{"compound": "epitaxial In0.5Ga0.5As constrained to the in-plane lattice of its InP(001) substrate", "system": "mean line of the regular Ga atoms inside the In0.5Ga0.5As in a stack", "method": "r2SCAN ΔSCF on HSE06 geometries", "remark": "one small model of the interface; the alloy is an ordered stand-in", "Ga 2p core-level shift vs. GaCl3 gas (solid BE from the In0.5Ga0.5As VBM, gas BE from the vacuum level) [eV]": -9.34}
{"compound": "diamond-cubic Ge", "space_group": "Fd-3m, No. 227", "system": "N_Ge defect, q = 0, S = 1/2, nearly C_3v, lattice parameters fixed at experimental values", "method": "hybrid DFT (HSE06)", "remark": "probably depends on the cell's size; sensitive to the k-mesh", "integrated spin density summed over all Ge sites [electrons]": 0.93, "integrated spin density summed over all N sites [electrons]": 0.07}
{"compound": "AlNi", "space_group": "Pm-3m, No. 221", "system": "O_i defect, O2 partial pressure of 1 bar, provided no compound precipitates", "method": "PBEsol on rescaled r2SCAN geometries", "remark": "not checked against measurements; beyond the dilute limit, so only a formal value", "log₁₀ c_eq (dissolved O atoms per host atom, T = 100 °C)": 4.4, "log₁₀ c_eq (dissolved O atoms per host atom, T = 400 °C)": 0.9, "log₁₀ c_eq (dissolved O atoms per host atom, T = 800 °C)": -0.5}
{"compound": "Al2Au", "space_group": "Fm-3m, No. 225", "system": "O_i migration, O in 3-fold Al coordination at the rate-determining saddle point for three-dimensional diffusion", "method": "DFT (r2SCAN)", "remark": "rough, from a coarse k-mesh", "relaxation volume ΔV_rel [Å^3]": 9.5}
{"compound": "reaction Ru(chd)(CO)3* → Ru(chd)(CO)2* + CO* on Al-terminated RuAl(100)", "system": "chd: 1,3-cyclohexadiene", "method": "harmonic transition-state theory on rev-vdW-DF2", "remark": "this method missed its lab check on barriers; DFT didn't follow the whole path", "base-10 logarithm of the per-site reverse rate constant in s⁻¹ at 300 °C and unit coverages": -4.0, "log10 of the reactive sticking probability at 300 °C": -0.1}
{"compound": "clean TiN(100)", "system": "bis(ethylbenzene)molybdenum adsorbed on a full inhibitor layer of trimethoxy(propyl)silane (bound by Si(nPr)(OMe)3 → SiC5H13O2* + CH3O*; 1.7 per nm²), less one molecule per cell,, 1.78 nm² slab cell, gas phase at 10 Pa", "method": "transition-state theory on optB88-vdW//r2SCAN+rVV10", "remark": "not checked against measurements; its electronic state is in doubt; with estimated vibrations", "log₁₀ of the equilibrium fractional surface coverage of the undissociated molecule at 250 °C, reactions excluded": -4.2}
{"compound": "AlPd", "space_group": "P2_13, No. 198", "method": "RPBE + defect scattering theory", "remark": "not checked against measurements", "dilute-limit residual resistivity increase per at.% of excess Pd, off-stoichiometry accommodated by Pd antisites on the Al sublattice [μΩ cm]": 38.2, "dilute-limit residual resistivity increase per at.% of excess Al, off-stoichiometry accommodated by Al antisites on the Pd sublattice [μΩ cm]": 13.3}
{"compound": "P21/c monoclinic phase of ZrO2 with Be dopants at 3.12% of cation sites and charge-neutralizing O vacancies at 1.56% of sites", "system": "on a (001) polar-phase template at +2% epitaxial strain, in its own energetically favored orientation, one Zr31BeO63 quasirandom configuration", "method": "DFT (r2SCAN)", "remark": "not checked against measurements", "mean static k value at fixed strain": 19.8, "out-of-plane static dielectric constant at constant strain, long and twofold axes lying in the film plane": 21.9, "mean optical dielectric constant": 4.76, "lowest principal low-frequency permittivity at constant strain, electronic plus ionic": 16.7, "intermediate principal component of the static permittivity tensor (clamped)": 20.8, "largest principal low-frequency dielectric constant, clamped (fixed strain)": 21.9}
{"compound": "gaseous MoCpMe", "system": "name: (cyclopentadienyl)(methyl)molybdenum", "method": "ωB97M-V//ωB97X-D3(BJ)", "remark": "not checked against measurements", "vertical ionization energy [eV]": 6.39, "adiabatic ionization potential [eV]": 6.16, "electron affinity (vertical) [eV]": 0.45, "adiabatic electron affinity (AEA) [eV]": 0.52, "vertical photodetachment energy of the anion [eV]": 0.76}
{"compound": "bare Ru(0001)", "system": "reaction HBpin → B(pin)* + H* (HBpin = pinacolborane), 1.01 nm² cell", "method": "r2SCAN+rVV10", "net Bader charge of the reacting Ru atom at the TS [e]": -0.07, "net Bader charge of the reacting B atom at the TS [e]": 1.48, "net Bader charge of the reacting H atom at the TS [e]": -0.17}
{"compound": "formation of HfFCl(OH)2 and Hf(OH)4 from HCl and Hf(OH)3(OHfF(OH)2) in an aqueous medium", "system": "1 molar in pure water, molecules treated as undissociated, explicit solvent omitted", "method": "LC-ωPBE-D3(BJ)/SMD//B3LYP-D4", "remark": "checked against only a few measurements", "Gibbs free energy change for the reaction at 25 °C [kJ mol⁻¹]": -28.6}
{"compound": "the gas-phase dissociative ionization e⁻ + InMe(OH2) → In(OH2)⁺ + CH3 + 2 e⁻", "method": "PBE0-D3(BJ)//ωB97X-D3(BJ)", "remark": "not checked against measurements", "thermodynamic threshold energy at 0 K [eV]": 7.30}
{"compound": "Ti substituting for Si at the metastable form of the coincidence interface of C54 TiSi2(001) with N-terminated TiN(111)", "system": "substituting for Si 0.6 Å from the interface plane, one antisite atom per 1.38 nm², matched at 7:19 surface cells, rotated by 4.2°, TiN strained by -3.1% and -3.6%, with a the shortest axis and c the longest", "method": "DFT (r2SCAN)", "remark": "not checked against measurements; an idealized interface, with no sites tried inside the TiN; the clean interface may be only metastable; the antisite atom relaxes over 1 Å off that site", "bulk-to-segregation-site energy difference for the solute, substitutional in bulk TiSi2 as reference (negative = exothermic segregation) [eV]": -3.07}
{"compound": "Cu", "space_group": "Fm-3m, No. 225", "system": "P_i defect, a further low-energy defect structure, 7 Cu adjacent to the P atom, which lies 1.56 Å from the closest ideal Cu site", "method": "DFT (r2SCAN)", "energy quantum of the softest of the three localised phosphorus vibrations with the host held fixed [meV]": 41, "second-lowest of the three local vibrational mode energies of P (host atoms fixed) [meV]": 49, "highest vibrational mode energy ħω of P (host atoms fixed) [meV]": 49}
{"compound": "gaseous Mo(NtBu)2(OH)", "system": "name: bis(tert-butylimido)(hydroxo)molybdenum", "method": "ωB97M-V without VV10//ωB97X-D3(BJ)", "permanent dipole moment [D]": 1.48}
{"compound": "amorphous In-Ga-Zn-O (In:Ga:Zn = 2:3:1)", "system": "In atom (bonded to 6 O; 3.37 Å from the defect) at interstitial H (charge +1; as a hydroxyl; nearest metals Ga at 2.4 Å, Ga at 2.7 Å, In at 2.7 Å, Zn at 2.8 Å and Ga at 2.9 Å)", "method": "DFT (r2SCAN)", "remark": "not checked against measurements; a learned potential made the glass; without the cell's charged background, about 0.2 eV higher per unit of positive charge; with the core hole its sign may differ", "ΔE_B(In 1s, initial state) with respect to the pristine-film In average [eV]": -0.03, "initial-state In 1s core-level binding energy shift relative to the same atom in the defect-free structure [eV]": 0.02}
{"compound": "gas-phase reaction cyclo[CHCHCHCHCHCHCHCH] → cyclo[CCHCHCCHCHCHCH] + H2", "method": "r2SCAN-D4//PBE0-D3(BJ)", "remark": "not checked against measurements", "reaction enthalpy at 298 K [kJ mol⁻¹]": 268.9}
{"compound": "a-Si3N4 surface bearing 4.3 NH2 groups and 4.3 NH groups per nm²", "system": "reaction N-H* + Ru(tmm)(CO)3 → N-Ru(CO)3(tmm·H)* (Ru(tmm)(CO)3 = tricarbonyl(trimethylenemethane)ruthenium) at a full inhibitor layer of benzenethiol (bound by PhSH + NH2* → C6H5S* + NH3; 3.4 per nm²), less one molecule per cell,, 1.16 nm² slab cell, gas phase at 10 Pa", "method": "transition-state theory on HSE06-D3(BJ)//r2SCAN+rVV10", "remark": "not checked against measurements; its edge-sharing tetrahedra may be unusually reactive; one patch of a glass that a learned potential made; the product can fall back, so it assumes a further step that takes 1 s; the slab has a lower form; with estimated vibrations", "log10 of the net rate per site in s⁻¹ at 150 °C, ignoring competing reactions": -16.3, "log10 of the net rate per site in s⁻¹ at 250 °C, ignoring competing reactions": -15.8, "log10 of the net rate per site in s⁻¹ at 350 °C, ignoring competing reactions": -15.4}
{"compound": "zinc-blende InP", "space_group": "F-43m", "system": "Nb on In's site, neutral, 2 unpaired electrons", "method": "DFT (PBEsol)", "remark": "from a small supercell, whose images affect the defect strongly", "isotropic on-site force constant of Nb [eV/Å²]": 14.1}
{"compound": "diamond cubic Si", "system": "Ta_Si defect, charge +1, atom: Ta with 7 Si at 2.46 to 3.17 Å, part of the defect", "method": "HSE06 ΔSCF on r2SCAN geometries", "remark": "such values missed their lab check, which had only other elements; one k-point can split like atoms by about 0.3 eV; the frozen core may make Ta's shifts 10 to 20% too large", "Ta 4f XPS chemical shift vs. interstitial Ta (q = -1) [eV]": 2.31}
{"compound": "MgPPd5", "space_group": "P4/mmm, No. 123", "method": "RPBE", "remark": "not checked against measurements", "(ħω_p,a)² [eV²]": 13.8, "(ħω_p,c)² [eV²]": 19.2}
{"compound": "amorphous Al2O3 with 7.2 OH per nm²", "system": "reaction O-[C3H9Si]* + Ru(EtCp)2 → O-Ru(EtCp)* + [C3H9Si]EtCp (Ru(EtCp)2 = bis(ethylcyclopentadienyl)ruthenium) at a full inhibitor layer of (dimethylamino)trimethylsilane (bound by SiMe3(NMe2) + H* → SiC3H9* + C2H7N; 2.7 per nm²), less one molecule per cell,, 1.11 nm² cell", "method": "r2SCAN+rVV10", "remark": "one patch of a glass that a learned potential made; the slab has a lower form", "d(Si–C) of the reacting pair at the TS [Å]": 2.22, "d(Ru–O) of the reacting pair at the TS [Å]": 2.18, "d(Si–O) of the reacting pair at the TS [Å]": 1.80, "transition-state Ru···C separation, minimum of 5 reacting pairs [Å]": 2.15, "longest of the 5 reacting Ru–C distances at the transition state [Å]": 2.96}
{"compound": "amorphous In-Ga-Zn-O (In:Ga:Zn = 1:3:2)", "system": "Zn atom (bonded to 4 O; 3.80 Å from the defect) at interstitial H (charge -1; as a hydroxyl; nearest metals Ga at 2.4 Å, Zn at 2.5 Å, In at 3.1 Å, Ga at 3.4 Å and Zn at 3.7 Å)", "method": "LAK on r2SCAN geometries", "remark": "such values missed their lab check; a learned potential made the glass; it may ionize in a larger cell; metals trap two of the electrons, and in HSE06 such forms are almost never as stable as charge +1", "zinc-67 quadrupolar coupling C_Q [MHz]": -27.5}
{"compound": "tetragonal (P42/nmc) Hf0.5Zr0.5O2 with Mg on 3.12% of the cation sites and compensating vacancies on 1.56% of the O sites", "system": "stress-free, one quasi-random Zr16Hf15MgO63 cell", "method": "HSE06 on r2SCAN+rVV10 geometries", "remark": "the same calculation in r2SCAN+rVV10 missed its lab check", "energy relative to the polar orthorhombic Pca2_1 phase [meV per formula unit]": 39.3}